| compound | symmetry | functional | result |
|---|---|---|---|
| NbCu3Te2S2 | Cmm2 | r2SCAN | energy separation ΔE to the next valence band 0.00 eV |
| InZnTlCl6 | P312 | r2SCAN + spin-orbit coupling | r2SCAN band gap with spin-orbit coupling 3.49 eV |
| Ag13Pt2 | P-1 | r2SCAN | mean Bader atomic volume of platinum 19.4 Å^3; mean Bader atomic volume of silver 16.5 Å^3 |
| AgMgAs | F-43m | r2SCAN | imaginary dielectric function ε2 (interband only) at 3 eV 6.7; imaginary dielectric function ε2 (interband only) at 5 eV 14 |